DFT results

rev-vdW-DF2 gives acetone adsorbed on bare W(110) (coverage 0.88 per nm², intact) (remark: the same calculation in r2SCAN+rVV10 missed its lab check) an adsorption energy (negative if bound) of -1.96 eV. r2SCAN molecular dynamics predicts that one impact of a neutral 25 eV Ar atom on pristine Ru(0001) (incident along the normal, aimed at a point 0.1 Å from the highest Ru atom, on a line that passes 0.10 Å from Ru at the top and 1.48 Å from Ru 2.0 Å below the top, slab at 0 K) (remark: not checked against measurements; one trajectory, not a mean) has a kinetic energy of the reflected Ar of 7.12 eV, a share of its energy that the reflected Ar keeps of 28.5 %, an exit angle of the reflected Ar (from the normal) of 10 degrees and a scattering angle of the reflected Ar (from its incident direction) of 170 degrees.